Simulation summary

At the MGGAC level, InAl3GaSb5 (space group Cm) (remark: doubtful) shows a 589 nm extinction coefficient of 0.043.
At the r2SCAN+SOC level, a vanadium substitutional on Ta in θ-TaN (1 of 18 replaced) shows a near-Fermi-level density of states (DOS, window half-width ≈ 0.4 eV) of 0.042 states/eV per atom.
At the DFT (PBEsol) level, a Zn substitutional on Li (site 2 of 3) in Li3NbO4 (space group P2/c, No. 13) (1 of 12 replaced) shows a substitution energy E_sub of 3.5 eV.
According to r2SCAN+SOC, the Hf2ZrC2N (11-20) surface (space group P3m1, No. 156) (8.1 Å slab) has a near-Fermi-level density of states (DOS, window half-width ≈ 0.2 eV) of 0.224 states/eV per atom.